Simulation summary

HgBaO2 (space group #166), neutral point defect V_Hg, 28-atom supercell by RPBE -> net magnetic moment of the simulation cell (spin only) 2 Bohr magnetons, largest on-site spin moment 0.829 Bohr magnetons
Ga5NP4 (space group #160), neutral point defect V_P (site 3 of 4), 30-atom supercell by PBE (remark: doubtful) -> net magnetic moment of the simulation cell (spin only) 0.031 Bohr magnetons, largest on-site spin moment 0.002 Bohr magnetons
InGa3S4 (space group P3m1), neutral Ga vacancy (site 2 of 3), 32-atom cell by r²SCAN -> net magnetic moment of the simulation cell (spin only) 0.957 Bohr magnetons, largest on-site spin moment 0.090 Bohr magnetons
Si5GeN8 (space group #6), point defect O_N (site 3 of 8), 1/16 substitution by RPBE+D3 -> net magnetic moment of the simulation cell (spin only) 0.999 Bohr magnetons, largest on-site spin moment 0.325 Bohr magnetons
ThBaBr6 (space group #51), neutral point defect Cu_i, 32-atom supercell by r2SCAN+rVV10 -> net magnetic moment of the simulation cell (spin only) 1 Bohr magnetons, largest on-site spin moment 0.222 Bohr magnetons
GaAlP2 (space group P-4m2), neutral H interstitial, 32-atom cell by PBE+D3(BJ) (remark: doubtful: the moment doesn't fit the electron count, so bands are partly filled on this k-mesh) -> net magnetic moment of the simulation cell (spin only) 0.842 Bohr magnetons, largest on-site spin moment 0.098 Bohr magnetons
TiV2MoO10 (space group P4), N substituting for O (next to 1 Ti), 1 in 20 by PBE -> net magnetic moment of the simulation cell (spin only) 0.999 Bohr magnetons, largest on-site spin moment 0.585 Bohr magnetons
NiPtHf2Ge2 (space group #115), point defect Au_Ni, 1/4 substitution by PBE (remark: doubtful) -> net magnetic moment of the simulation cell (spin only) 0.161 Bohr magnetons, largest on-site spin moment 0.017 Bohr magnetons
cubic Ag3PO4, neutral point defect H_i, 32-atom supercell by revPBE+D3(BJ) (remark: doubtful: the moment doesn't fit the electron count, so bands are partly filled on this k-mesh) -> net magnetic moment of the simulation cell (spin only) 0.547 Bohr magnetons, largest on-site spin moment 0.084 Bohr magnetons
Al2GaP2As (space group #156), point defect Pb_Al (next to 3 As and 1 P), 1/8 substitution by PBE+D3 (remark: doubtful: the cell isn't fully relaxed) -> net magnetic moment of the simulation cell (spin only) 0.658 Bohr magnetons, largest on-site spin moment 0.138 Bohr magnetons
alpha-TeO2, neutral point defect F_i, 24-atom supercell by PBEsol (remark: doubtful: the moment doesn't fit the electron count, so bands are partly filled on this k-mesh) -> net magnetic moment of the simulation cell (spin only) 0.601 Bohr magnetons, largest on-site spin moment 0.120 Bohr magnetons
SnHfPb2O6 (space group #38), point defect N_O (site 5 of 5), dopant: N, 16.7% by B3LYP -> net magnetic moment of the simulation cell (spin only) 1 Bohr magnetons, largest on-site spin moment 0.572 Bohr magnetons
ZrGeO4 (space group #119), point defect Sc_Zr, 1/5 substitution by PBE -> net magnetic moment of the simulation cell (spin only) 1 Bohr magnetons, largest on-site spin moment 0.140 Bohr magnetons
Na4PBr (space group #166), point defect S_Br, 1/4 substitution by r²SCAN (remark: doubtful: the moment doesn't fit the electron count, so bands are partly filled on this k-mesh) -> net magnetic moment of the simulation cell (spin only) 0.748 Bohr magnetons, largest on-site spin moment 0.096 Bohr magnetons
Al2Sc4YN7 (space group #8), neutral point defect V_Sc (site 4 of 4), 42-atom supercell by PBE (remark: doubtful) -> net magnetic moment of the simulation cell (spin only) 1.09 Bohr magnetons
thortveitite-type Y2Si2O7, neutral point defect V_Si, 33-atom supercell by r2SCAN+D3(BJ)-ATM -> net magnetic moment of the simulation cell (spin only) 4 Bohr magnetons, largest on-site spin moment 0.948 Bohr magnetons
NbTaLi2O6 (space group #146), point defect Mo_Ta, 1/4 substitution by WC -> net magnetic moment of the simulation cell (spin only) 1 Bohr magnetons, largest on-site spin moment 0.578 Bohr magnetons
AlGa2In2N5 (space group #160), neutral point defect V_In (site 2 of 2), 40-atom supercell by LDA (remark: doubtful: the moment doesn't fit the electron count, so bands are partly filled on this k-mesh) -> net magnetic moment of the simulation cell (spin only) 0.713 Bohr magnetons, largest on-site spin moment 0.081 Bohr magnetons
Bi4Se3Te3 (space group Cm), neutral Se-on-Bi antisite (site 1 of 4), 30-atom cell by revTPSS (remark: doubtful) -> net magnetic moment of the simulation cell (spin only) 0.333 Bohr magnetons, largest on-site spin moment 0.078 Bohr magnetons
fcc CrH2, point defect Hf_Cr, 1/8 substitution by revTPSS (remark: not the ground state; doubtful) -> net magnetic moment of the simulation cell (spin only) 15.31 Bohr magnetons
AlScYN3 (space group #6), neutral point defect V_Al (6-fold site), 24-atom supercell by optB88-vdW (remark: doubtful: the moment doesn't fit the electron count, so bands are partly filled on this k-mesh) -> net magnetic moment of the simulation cell (spin only) 2.249 Bohr magnetons, largest on-site spin moment 0.364 Bohr magnetons
AlGaInAs3 (space group #44), neutral point defect V_As (next to 2 Al and 2 In), 30-atom supercell by LDA (remark: doubtful) -> net magnetic moment of the simulation cell (spin only) 0.343 Bohr magnetons, largest on-site spin moment 0.017 Bohr magnetons
half-Heusler TiPtGe (space group F-43m), neutral Ge-on-Pt antisite, 24-atom cell by WC (remark: doubtful: the moment doesn't fit the electron count, so bands are partly filled on this k-mesh) -> net magnetic moment of the simulation cell (spin only) 3.761 Bohr magnetons, largest on-site spin moment 0.566 Bohr magnetons
CuAu-ordered InGaP2 (space group P-4m2), neutral P vacancy, 32-atom cell by PBEsol (remark: doubtful: the moment doesn't fit the electron count, so bands are partly filled on this k-mesh) -> net magnetic moment of the simulation cell (spin only) 0.565 Bohr magnetons, largest on-site spin moment 0.141 Bohr magnetons
Al2Se2ClBr (space group #25), point defect Te_Br, ε_biaxial = -1.2%, strain plane (001) in the ordered-cell basis, doping level 1/4 by PBE+D3(BJ) (remark: doubtful: the moment doesn't fit the electron count, so bands are partly filled on this k-mesh) -> net magnetic moment of the simulation cell (spin only) 0.778 Bohr magnetons, largest on-site spin moment 0.241 Bohr magnetons
ZnS (space group R3m), neutral Zn vacancy (site 1 of 4), 32-atom cell by LAK (remark: doubtful: the moment doesn't fit the electron count, so bands are partly filled on this k-mesh) -> net magnetic moment of the simulation cell (spin only) 0.959 Bohr magnetons, largest on-site spin moment 0.138 Bohr magnetons
post-perovskite IrCaO3, neutral point defect B_i, 30-atom supercell by PBEsol (remark: doubtful) -> net magnetic moment of the simulation cell (spin only) 0.000 Bohr magnetons
SiO2 (space group #1), point defect Ag_Si (site 4 of 4), 1/8 substitution by PBEsol -> net magnetic moment of the simulation cell (spin only) 1 Bohr magnetons, largest on-site spin moment 0.214 Bohr magnetons
GaInTe2 (space group #187), point defect P_Te (next to 3 Ga), 1/16 substitution by vdW-DF-cx (remark: doubtful: the moment doesn't fit the electron count, so bands are partly filled on this k-mesh) -> net magnetic moment of the simulation cell (spin only) 0.522 Bohr magnetons, largest on-site spin moment 0.058 Bohr magnetons
GaInSe2 (space group #187), point defect Pb_Ga, 1/8 substitution by PBE+D3(BJ) (remark: doubtful: the moment doesn't fit the electron count, so bands are partly filled on this k-mesh) -> net magnetic moment of the simulation cell (spin only) 0.667 Bohr magnetons, largest on-site spin moment 0.085 Bohr magnetons
CdZnSiO4 (space group I212121), Al substituting for Si, 1 in 4 by PBE+D3 (remark: doubtful) -> net magnetic moment of the simulation cell (spin only) 0.999 Bohr magnetons
ZnMgO2 (space group #156), neutral point defect V_Mg (site 3 of 3), 48-atom supercell by LDA (remark: doubtful: the moment doesn't fit the electron count, so bands are partly filled on this k-mesh) -> net magnetic moment of the simulation cell (spin only) 1.781 Bohr magnetons, largest on-site spin moment 0.343 Bohr magnetons